Calculated properties

Within r2SCAN, interstitial Mn in 3C-SiC (F-43m) is found to have a distance between Mn and its nearest neighbor C in the +2 charge state of 1.96 Å and a distance between Mn and its nearest neighbor Si in the +1 charge state of 2.06 Å.